At the PBEsol level, Al2Ga3P3Se3 (space group Pm) (remark: doubtful) shows a static permittivity of 11.3. According to HSE06, tetragonal CaSrS$_6$ (space group #81) has a calculated band gap of 2.63 eV. According to PBEsol, tetragonal ZnLiCsO$_2$ (space group #119) (remark: without LO-TO splitting) has a top optical phonon of 499 cm⁻¹. According to vdW-DF3-opt2, hexagonal InWTiC (space group #187) has a density of states within about 0.2 eV of the Fermi level of 0.500 states/eV per atom.